Simulation summary

| crystal | space group | system | theory | remark | result |
|---|---|---|---|---|---|
| Bi3ClO4 | C2/c, #15 | electrons | r2SCAN+SOC | - | S at carrier concentration 1e+21 cm⁻³ and T = 300 K -33 uV/K |
| amorphous iron-tantalum-boron alloy (61 at.% Fe, 6 at.% Ta and 33 at.% B) | - | - | r2SCAN | a learned potential made the glass; the density missed its lab check | mean coordination by solid-angle shells 11.860; mean bond length by solid-angle shells 2.424 Å |
| trigonal GeO2(10-11) grown on orthorhombic GeSe(100) | - | - | r2SCAN+rVV10 | - | work of separation 0.42 J m⁻² |
| Bi(0001) on top of BaO-terminated cubic perovskite-structured BaTiO3(001) | - | - | r2SCAN+rVV10 | - | interfacial separation 3.26 Å |